Simulation summary

Crystal  Space group  Functional  Result  experiment
rhombohedral MgTiMo(PO4)3  R3c  r2SCAN+U shifted to the HSE06 gap  static refractive index n(0) 1.88; clamped-ion dielectric permittivity ε(∞) 3.55; n at 589 nm 2.02; static electronic birefringence 0.099; birefringence Δn at 589 nm 0.577; absorption threshold for vertical transitions at α = 1 μm⁻¹ 1.45 eV  -
KNbSe2  P63/mmc  r2SCAN shifted to the HSE06 gap  static refractive index n(0) 3.31; clamped-ion dielectric permittivity ε(∞) 10.9; n at 589 nm 3.79; static electronic birefringence 0.844; birefringence Δn at 589 nm 1.669; absorption threshold for vertical transitions at α = 1 μm⁻¹ 1.37 eV  -
KOsCl6  R-3  r2SCAN+rVV10 shifted to the HSE06 gap  static refractive index n(0) 2.20; clamped-ion dielectric permittivity ε(∞) 4.86; n at 589 nm 2.70; static electronic birefringence 0.027; birefringence Δn at 589 nm 0.177; absorption threshold for vertical transitions at α = 1 μm⁻¹ 2.22 eV  -
trigonal BaTaSbS6  P312  r2SCAN+rVV10 shifted to the HSE06 gap  static refractive index n(0) 2.80; clamped-ion dielectric permittivity ε(∞) 7.83; n at 589 nm 3.17; static electronic birefringence 0.341; birefringence Δn at 589 nm 0.371; absorption threshold for vertical transitions at α = 1 μm⁻¹ 1.09 eV  -
monoclinic K3Tb2ErO6  C2/m  r2SCAN shifted to the HSE06 gap  static refractive index n(0) 1.81; clamped-ion dielectric permittivity ε(∞) 3.26; n at 589 nm 1.83; static electronic birefringence 0.073; birefringence Δn at 589 nm 0.078; Abbe number (νd) 42  -
TlLaCr2O8  P4/nnc  r2SCAN shifted to the HSE06 gap  static refractive index n(0) 2.18; clamped-ion dielectric permittivity ε(∞) 4.75; n at 589 nm 2.28; static electronic birefringence 0.011; birefringence Δn at 589 nm 0.014; Abbe number (νd) 15  -
C6H10F6N2Si  P2/c  r2SCAN+rVV10 shifted to the HSE06 gap  static refractive index n(0) 1.58; clamped-ion dielectric permittivity ε(∞) 2.51; n at 589 nm 1.61; static electronic birefringence 0.206; birefringence Δn at 589 nm 0.230; Abbe number (νd) 33  -
Ge2ON2  Cmc21  r2SCAN shifted to the HSE06 gap  static refractive index n(0) 1.94; clamped-ion dielectric permittivity ε(∞) 3.78; n at 589 nm 1.98; static electronic birefringence 0.089; birefringence Δn at 589 nm 0.092; Abbe number (νd) 37  Ge2ON2 (phase not stated): refractive index = 1.8 (film, GeO2 layer nitrided by long ammonia anneal)
orthorhombic CdBeSe2  Pmc21  r2SCAN shifted to the HSE06 gap  static refractive index n(0) 2.44; clamped-ion dielectric permittivity ε(∞) 5.93; n at 589 nm 2.58; static electronic birefringence 0.080; birefringence Δn at 589 nm 0.084; absorption threshold for vertical transitions at α = 1 μm⁻¹ 2.69 eV  -
monoclinic cesium diuranate  C2/m  r2SCAN shifted to the HSE06 gap+SOC  static refractive index n(0) 1.88; clamped-ion dielectric permittivity ε(∞) 3.53; n at 589 nm 1.93; static electronic birefringence 0.097; birefringence Δn at 589 nm 0.099; Abbe number (νd) 21  -
monoclinic LaY3O6  C2  r2SCAN shifted to the HSE06 gap  static refractive index n(0) 1.91; clamped-ion dielectric permittivity ε(∞) 3.64; n at 589 nm 1.94; static electronic birefringence 0.005; birefringence Δn at 589 nm 0.005; Abbe number (νd) 42  -
Na2Zn3F8  C2/m  r2SCAN shifted to the HSE06 gap  static refractive index n(0) 1.41; clamped-ion dielectric permittivity ε(∞) 2.00; n at 589 nm 1.42; static electronic birefringence 0.018; birefringence Δn at 589 nm 0.019; Abbe number (νd) 90  -